tetragonal BaP2Pd4 in P42/mnm / r²SCAN / interband ε2 (0.5 eV) 38 / interband ε2 (0.75 eV) 42 / interband ε2 (1 eV) 30 / interband ε2 (1.25 eV) 28 / interband ε2 (1.5 eV) 16 / interband ε2 (2 eV) 11